F$_2$O$_2$W (space group Pmc2$_1$), -2% biaxial strain in the (100) plane by HSE06@PBE => computed band gap 3.31 eV
B$_2$NP (space group P$\bar{6}$m2) by rev-vdW-DF2 => volume 12.4 Å³ per atom